First-principles data

At the r2SCAN level, La3Ni3Ge (lanthanum nickel germanide) in C2/m, no. 12 shows a La 5d electron count per atom (filled states) of 2.3, a lanthanum 5d band centre (filled states only, Fermi level at zero) of -1.98 eV, a La 4f electron count per atom (filled states) of 0.2, a lanthanum 4f band centre (filled states only, Fermi level at zero) of -1.53 eV, a Ni 3d electron count per atom (filled states) of 8.9 and a nickel 3d band centre (filled states only, Fermi level at zero) of -1.80 eV. According to r2SCAN, intermetallic La5Co19 in R-3m, no. 166 has a La 5d electron count per atom (filled states) of 2.6, a lanthanum 5d band centre (filled states only, Fermi level at zero) of -2.72 eV, a La 4f electron count per atom (filled states) of 0.2, a lanthanum 4f band centre (filled states only, Fermi level at zero) of -1.80 eV, a Co 3d electron count per atom (filled states) of 7.8 and a cobalt 3d band centre (filled states only, Fermi level at zero) of -2.52 eV. According to r2SCAN+rVV10, Y4BTe3 in Cmmm has a N(E_F) of 0.29 per eV per atom. According to r2SCAN, intermetallic Ca2Y2Zn3 in R-3m, no. 166 has a mean atoms-in-molecules (AIM) basin volume for Ca of 18.1 Å^3, a mean atoms-in-molecules (AIM) basin volume for Y of 20.1 Å^3 and a mean atoms-in-molecules (AIM) basin volume for Zn of 35.5 Å^3. At the r2SCAN level, GdGeSbO6 in P312 shows a m_e* of 0.41 mₑ. At the r2SCAN level, intermetallic Ti4NbNi in P4/mmm, no. 123 shows a reflectance dip wavelength of 420 nm and a reflectivity at the dip of 48 %. According to r2SCAN, intermetallic VCrCoPt in Pmmm, no. 47 has an elastic constant C44 of 130 GPa, an elastic constant C55 of 138 GPa and an elastic constant C66 of 93.5 GPa. At the r2SCAN level, CaCu6Al6 in Immm shows a Cu 3d electron count per atom (filled states) of 9.7, a copper 3d band centre (filled states only, Fermi level at zero) of -3.68 eV, an Al 3p electron count per atom (filled states) of 2.5 and an aluminum 3p band centre (filled states only, Fermi level at zero) of -3.67 eV.